Formula & System & Theory & Remark & E$_a$,app along the proposed path (gas-phase reactant as reference) [eV] \\
\hline
reaction Ta(CH$_3$)$_3$Cl$_2$* → Ta(CH$_3$)$_3$Cl* + Cl* on Si-terminated TaSi$_2$(10-12) precovered with 7.9 Cl per nm² & 1.53 nm² of surface per periodic cell & RPBE//rev-vdW-DF2 & the layer has a lower arrangement that the search missed; the surface itself rearranges; counts from the reactant's rearranged layer; the top may be too high, as its layer is in a higher form than the reactant's; may include a further rebuilding of the surface; no saddle was found on the path & 2.13 \\